Compound & Symmetry & Functional & Energy of mixing from Ge2N2O and Si2N2O in the Cmc21 structure [meV/atom] \\
\hline
ordered Si$_{1.5}$Ge$_{0.5}$N$_{2}$O & P1, no. 1 & MACE-MPA-0+D3(BJ) (machine-learned potential) & 2.365 \\